At the r²SCAN+rVV10 level, ordered Cs0.2Rb0.8I (space group #71) shows a formation energy of -1.72 eV/atom.
At the r2SCAN meta-GGA level, CaMg3Zn3 (space group #176) shows a formation energy of -0.12 eV/atom.
According to r2SCAN meta-GGA, YRh6In5 (space group #65) has a formation energy of -0.62 eV/atom.
According to r2SCAN meta-GGA, Ca3In2P4 (space group #15) has a formation energy of -0.97 eV/atom.
According to r2SCAN meta-GGA, CeCo2GeN (space group #63) has a formation energy of -0.69 eV/atom.
According to r2SCAN meta-GGA, Au3Zn2In2 (space group #12) has a formation energy of -0.19 eV/atom.
According to r2SCAN meta-GGA, La2YPd2AgIn3 (space group #38) has a formation energy of -0.76 eV/atom.
According to r2SCAN meta-GGA, Zr4Au2In5 (space group #10) has a formation energy of -0.47 eV/atom.
According to r2SCAN meta-GGA, Hf2Ti3In (space group #26) has a formation energy of -0.05 eV/atom.
At the r2SCAN meta-GGA level, MgNpS3 (space group #11) shows a formation energy of -1.74 eV/atom.
According to r²SCAN+rVV10, Rb3Ho2SbTe6 (space group #12) has a formation energy of -1.29 eV/atom.
At the r2SCAN meta-GGA level, Ru2NbSn (space group #139) shows a formation energy of -0.31 eV/atom.
According to r2SCAN meta-GGA, Rb2CuF5 (space group P4/mmm) has a formation energy of -2.44 eV/atom.
According to r2SCAN meta-GGA, Sc2Pd8P (space group #71) has a formation energy of -0.74 eV/atom.
At the r2SCAN meta-GGA level, Sc4AuIn3 (space group #123) shows a formation energy of -0.61 eV/atom.
At the r2SCAN meta-GGA level, WMnIr6 (space group P4/mmm) shows a formation energy of -0.34 eV/atom.
At the r2SCAN meta-GGA level, LaRu2P (space group Cmcm) shows a formation energy of -0.83 eV/atom.
According to r2SCAN meta-GGA, Y6Co2Ir (space group #12) has a formation energy of -0.25 eV/atom.
At the r2SCAN meta-GGA level, UOs3 (space group #221) shows a formation energy of -0.17 eV/atom.
According to r²SCAN+U, Ra2CuGe2O7 (space group P-421m) has a formation energy of -2.22 eV/atom.
According to r2SCAN meta-GGA, VPt9Zn2 (space group #123) has a formation energy of -0.45 eV/atom.
At the r²SCAN+rVV10 level, CsPdUS3 (space group #63) shows a formation energy of -1.47 eV/atom.
According to r2SCAN meta-GGA, Sc2CrAl3 (space group #166) has a formation energy of -0.46 eV/atom.
According to r2SCAN meta-GGA, Mg3PdAl3Sn2 (space group P-62m) has a formation energy of -0.29 eV/atom.